Computed values

We ran r2SCAN+SOC on RbCuTe3 (C2/c) and found that its density of states within about 0.4 eV of the Fermi energy is 0.348 states/eV per atom.

When Mo(W) (site 2 of 2) in Ta₂W₃C₅ (No. 8) (1/9 substitution) is calculated with HSE06, the density of states within about 0.4 eV of the Fermi energy is 0.400 states/eV per atom.

We ran HSE06 on Nb₅V₃C₃N₅ (No. 156) and found that its density of states within about 0.4 eV of the Fermi energy is 0.368 states/eV per atom.

We ran WC on Y₂Al (No. 62) and found that its density of states within about 0.4 eV of the Fermi energy is 0.941 states/eV per atom.

When N(C) (next to 3 Si and 1 W) in WSi₅C₆ (No. 3) (1/12 substitution) is calculated with BEEF-vdW, the density of states within about 0.4 eV of the Fermi energy is 0.417 states/eV per atom.

We ran vdW-DF3-opt2 on hexagonal Ni₃Sn and found that its density of states within about 0.4 eV of the Fermi energy is 0.838 states/eV per atom.

When In(Ti) in Ti₂MnSe₆ (No. 12) (1/6 substitution) is calculated with r2SCAN, the density of states within about 0.4 eV of the Fermi energy is 0.268 states/eV per atom, the DOS spin polarization near EF is 23.44 %, the cell spin magnetic moment is 8.739 Bohr magnetons and the maximum local spin moment is 3.310 Bohr magnetons.

When the PtGe₂ (110) surface (No. 58) (12.7-Å-thick slab) is calculated with WC, the density of states within about 0.4 eV of the Fermi energy is 0.340 states/eV per atom.

We ran LDA on Ni substituting for Co in UCoGa5 (P4/mmm) (1 in 4) and found that its density of states within about 0.4 eV of the Fermi energy is 0.954 states/eV per atom.

We ran r2SCAN+rVV10 on B(O) in cubic perovskite SrFeO₃ (1/24 substitution) and found that its density of states within about 0.4 eV of the Fermi energy is 0.149 states/eV per atom, its DOS spin polarization near EF is -3.91 %, its cell spin magnetic moment is 36.72 Bohr magnetons and its maximum local spin moment is 3.855 Bohr magnetons.

We ran vdW-DF3-opt2 on V(Pt)× (4-fold site) in BaPt₂As₂ (No. 139) (supercell size: 30 atoms) and found that its density of states within about 0.4 eV of the Fermi energy is 0.366 states/eV per atom.

We ran HSE06 on Ga(Al) (site 1 of 2) in Ni₄ZnAl₃ (No. 123) (1/12 substitution) and found that its density of states within about 0.4 eV of the Fermi energy is 0.318 states/eV per atom.

When a neutral N interstitial in TaPt9Ga2 (P4/mmm) (24-atom cell) is calculated with v2-sregTM, the density of states within about 0.4 eV of the Fermi energy is 0.449 states/eV per atom.

When As(Ge) (4-fold site) in Sr₂AgGa₄Ge₃ (No. 21) (1/9 substitution) is calculated with r2SCAN, the density of states within about 0.4 eV of the Fermi energy is 0.295 states/eV per atom.

We ran r2SCAN on V(O)× (site 2 of 3) in BaGaP₂O₈ (No. 12) (supercell size: 36 atoms) and found that its density of states within about 0.4 eV of the Fermi energy is 0.467 states/eV per atom.

When Zr substituting for Ca in CaPt2In (P63/mmc) (1 in 8) is calculated with optB88-vdW, the density of states within about 0.4 eV of the Fermi energy is 0.434 states/eV per atom.